First-principles data

r2SCAN+rVV10 predicts that C16H13N3O5S (P-1) has an electron occupation of the 2p subshell per carbon atom of 2.8, a normalized first moment of the occupied C 2p projected density of states about the VBM of -4.67 eV, an electron occupation of the 1s subshell per hydrogen atom of 0.7, a normalized first moment of the occupied H 1s projected density of states about the VBM of -5.74 eV, an electron occupation of the 2p subshell per oxygen atom of 4.7 and a normalized first moment of the occupied O 2p projected density of states about the VBM of -2.72 eV.